Mg$_2$Be$_2$TiN$_4$ [R-3m, no. 166] by DFT-r2SCAN => formation energy -1.37 eV/atom
CdGe$_2$Se$_2$ [P-3m1, no. 164] by DFT-HSE06 => density 5.49 g/cm³, energy above competing phases 61 meV/atom
Zr3Be4Se [P-6m2], spin-orbit: if heavy by DFT-r2SCAN => resistivity at 300 K of a square wire 8 nm wide in r2SCAN, with any correction for spin-orbit coupling 44.4 μΩ cm
LiBe$_2$GaO$_4$ [I-42m, no. 121] by DFT-r2SCAN => net magnetic moment 0.00 μB/atom
Cu$_3$Mg$_2$SbO$_6$ [R-3c, no. 167] by r2SCAN+rVV10 => volume 11.7 Å³/atom
ordered Ga$_{0.5}$Al$_{0.5}$Sb [P-4m2, no. 115] by Meep, on r2SCAN with the gap of HSE06 => wire-grid extinction ratio at 365 nm 32.3 dB, wire-grid transmittance at 365 nm 59 %
MgBeSiO$_4$ [Pnma, no. 62], temperature: 300 by Boltzmann equation in r2SCAN => mean lattice thermal conductivity at 300 K by the Boltzmann equation in r2SCAN 24.12 W/(m K), lattice thermal conductivity in r2SCAN at 300 K in the worst direction 15.9 W/(m K), ratio of the best direction's lattice thermal conductivity to the worst's at 300 K by the Boltzmann equation in r2SCAN 1.85, mean width of the phonons, as a share of their frequency, at 300 K by the Boltzmann equation in r2SCAN 0.90 %, share of the lattice thermal conductivity that is tunnelling between modes at 300 K by the Boltzmann equation in r2SCAN 3.00 %
hcp titanium by anisotropic Eliashberg theory in r2SCAN => superconducting temperature by anisotropic Eliashberg theory in r2SCAN, with any correction for spin-orbit coupling 2.4 K